Calculations on the elementary step CH3C(O)CHC(CH2)O* + * → CH2C(O)CHC(CH2)O* + H* on Ru(10-11) with r2SCAN+rVV10//rev-vdW-DF2 (remark: the same calculation in rev-vdW-DF2 missed its lab check) yield a reaction barrier measured from the adsorbed reactant of 0.20 eV. Calculations on COOH* dissociation into CO* and OH* on the N/Ti-terminated TiN(100) surface with optB88-vdW//rev-vdW-DF2 (remark: the same calculation in rev-vdW-DF2 missed its lab check; the saddle is mainly another motion than the bond's breaking) yield a reaction barrier measured from the adsorbed reactant of 0.38 eV. With RPBE//rev-vdW-DF2, we obtain for the dissociation of adsorbed RuI2 into adsorbed RuI and adsorbed I on the Ru/Si-terminated (110) surface of CsCl-type RuSi a reaction barrier measured from the adsorbed reactant of 0.62 eV. With RPBE//rev-vdW-DF2, we obtain for the elementary step *PH → *H + *P on Rh(211) a reaction barrier measured from the adsorbed reactant of 0.19 eV. Calculations on the reaction MoCl4* → MoCl3* + Cl* on Mo(110) precovered with 10.7 Si per nm² (1.12 nm² cell) with r2SCAN+rVV10//rev-vdW-DF2 (remark: the same calculation in rev-vdW-DF2 missed its lab check on clean surfaces' barriers) yield a reaction barrier measured from the adsorbed reactant of 0.19 eV, an Ea,app (from the gas-phase reactant) of -2.28 eV and an ETS(covered) − ETS(clean), both relative to the gas phase of 3.45 eV. With RPBE//rev-vdW-DF2, we obtain for the elementary step SiFI3* + * → SiI3* + F* on tetragonal MoSi2(112) with Si termination (remark: an adsorbate has partly split; the path may rise further; a lower path, on which other bonds change too, may exist; the barrier may be far too high, as the path may not begin at the reactant's lowest pose; only an estimate, as no saddle converged) a reaction barrier measured from the adsorbed reactant of 1.79 eV. With rev-vdW-DF2, we obtain for the elementary step *BO → *B + *O on Ir(111) (remark: this method missed its lab check) a reaction barrier measured from the adsorbed reactant of 2.21 eV. Calculations on cyclo[CH2CH2CHCHCH]* → CpH* + H* on Co(0001) with rev-vdW-DF2 (remark: this method missed its lab check) yield a reaction barrier measured from the adsorbed reactant of 0.27 eV.